DFT results

formula; system; functional; ΔE (LDA) relative to the lower-lying structure reported for this attempt [meV atom⁻¹]
Fe2P-type Pt2Ge; compare: structure; LDA against the same structure relaxed again; 34